Computed values

O-covered Ir(111) (0.25 ML, fcc sites, 2×2), surface Ir atom (bonded to 9 Ir, and to C of the adsorbate; 1.2 Å below the adsorbate-free surface's top heavy atom) beside intact adsorbed hexafluoroacetylacetone (enol), coverage 0.98 per nm² / RPBE ΔSCF on r2SCAN+rVV10 geometries (remark: its lab check passed, but had no case like this; a bond of the surface opens) / Ir 4f7/2 core-electron binding energy (CEBE) from EF on a scale anchored to one measured line: 60.68 eV / Ir 4f7/2 core-level shift with respect to the substrate line: -0.12 eV